Computed values

rev-vdW-DF2 predicts that MoSeTe (space group P-6m2, No. 187) (+3.6% (0001) biaxial strain, out-of-plane dimension fixed) (remark: without LO-TO splitting) has an ω_max(Γ) of 314 1/cm. AM05 gives nickel hydride (space group Fm-3m, No. 225) (remark: without LO-TO splitting) an ω_max(Γ) of 658 1/cm. MACE-MPA-0 (machine-learned potential) predicts that FeMn (space group P4/mmm, No. 123) (uniaxial ε_[001] = +2.4%, ε⊥ = 0) (remark: without LO-TO splitting) has an ω_max(Γ) of 121 1/cm. MACE-MPA-0 (machine-learned potential) predicts that NiPtCo2 (space group C2/m, No. 12) (remark: without LO-TO splitting) has an ω_max(Γ) of 245 1/cm. DFT (PBEsol) gives ZnCdAsI (space group R3m, No. 160) (-2% isotropic strain within the (0001) plane) (remark: without LO-TO splitting) an ω_max(Γ) of 258 1/cm. DFT (PBEsol) predicts that Ga3Y (space group Pm-3m, No. 221) (remark: without LO-TO splitting) has an ω_max(Γ) of 212 1/cm. PET-OMAD-S (machine-learned potential) gives VPb3N3 (space group Cmcm, No. 63) (remark: without LO-TO splitting) an ω_max(Γ) of 708 1/cm. MACE-MPA-0 (machine-learned potential) gives FeLaSi (space group P4/nmm, No. 129) (uniaxial [110] strain of +0.5%) (remark: without LO-TO splitting) an ω_max(Γ) of 339 1/cm. DFT (r2SCAN) predicts that TaGe2 (space group I4/mmm) (+3% uniaxial strain along [100]) (remark: without LO-TO splitting) has an ω_max(Γ) of 226 1/cm. PET-OMAD-S (machine-learned potential) predicts that IrMoTi2 (space group Fm-3m, No. 225) (at the lattice parameters of Ti2MoAl) (remark: without LO-TO splitting) has an ω_max(Γ) of 241 1/cm. DFT (PBEsol) predicts that AlScN2 (space group R-3m, No. 166) (remark: without LO-TO splitting) has an ω_max(Γ) of 739 1/cm. PET-OMat-S (machine-learned potential) predicts that Pd2PtWSi4 (space group Pm, No. 6) (remark: without LO-TO splitting) has an ω_max(Γ) of 385 1/cm. SevenNet-0 (machine-learned potential) predicts that TaHfN2 (space group P-6m2, No. 187) (remark: without LO-TO splitting) has an ω_max(Γ) of 624 1/cm. Stillinger-Weber (force field) gives Hg2SSe (space group P3m1, No. 156) (uniaxial [0001] strain of +2%) (remark: without LO-TO splitting) an ω_max(Γ) of 336 1/cm. DFT (PBE) gives WTaC2 (space group P4/mmm, No. 123) (remark: without LO-TO splitting) an ω_max(Γ) of 598 1/cm. DFT (r2SCAN) gives platinum dialuminide (space group I4/mmm, No. 139) (remark: without LO-TO splitting) an ω_max(Γ) of 442 1/cm. DFT (PBE) predicts that Al3Ag (space group Pm-3m, No. 221) (remark: without LO-TO splitting) has an ω_max(Γ) of 269 1/cm. Stillinger-Weber (force field) gives a 2D sheet of MoSSe (isotropic in-plane strain of +1%) (remark: without LO-TO splitting) an ω_max(Γ) of 490 1/cm. GFN1-xTB (tight binding) gives CSi2N4 (space group P21/m) (-1% uniaxial strain along [010]) (remark: without LO-TO splitting) an ω_max(Γ) of 1101 1/cm. PET-OMAD-S (machine-learned potential) predicts that spinel cadmium aluminum selenide (remark: without LO-TO splitting) has an ω_max(Γ) of 368 1/cm. rVV10 gives CdCl2-type cobalt chloride (space group R-3m, No. 166) (uniaxial [11-20] strain of +1.6%) (remark: without LO-TO splitting) an ω_max(Γ) of 247 1/cm. DFT (PBE) predicts that tungsten trioxide (space group Cmcm, No. 63) (remark: without LO-TO splitting) has an ω_max(Γ) of 967 1/cm. DFT (r2SCAN) predicts that HfNF (space group F-43m, No. 216) (remark: without LO-TO splitting) has an ω_max(Γ) of 558 1/cm. PET-MAD-S 1.6 (machine-learned potential) gives Sn4S5Se3 (space group Cm, No. 8) (remark: without LO-TO splitting) an ω_max(Γ) of 313 1/cm.